* Ca₂NBr (R3̄m): r²SCAN Ca–N nearest-neighbor distance 2.46 Å, Ca–Br nearest-neighbor distance 3.08 Å
* Mg2V4O9 (C2/c): r2SCAN+U V–O nearest-neighbor distance 1.85 Å, Mg–O nearest-neighbor distance 2.00 Å